At the mBEEF level, the (11-20) surface of NbCu2 (space group P6/mmm) (8.5 Å film) shows a work function of 4.73 eV.
At the r2SCAN+SOC level, a neutral Hf vacancy (site 1 of 3) in Hf3Zr3CN5 (space group P3m1) (36-atom cell, from the pure elements) (remark: doubtful) shows a defect formation energy of 2.91 eV.
At the DFT-HSE06 level, a neutral V_{O} center (next to 1 Pb and 2 Ti) in tetragonal PbTiO4 (space group No. 109) (24-atom supercell, referenced to the pure elements) (remark: doubtful: it includes the strain energy of another functional's geometry) shows a defect formation energy of 1.24 eV.
According to rev-vdW-DF2, a neutral V_{Te} center (site 4 of 4) in triclinic Mo4SSe3Te4 (space group No. 1) (24 atoms/cell) has a calculated widest gap near the Fermi level of 0.233 eV and a calculated gap between filled and empty levels of 0.233 eV.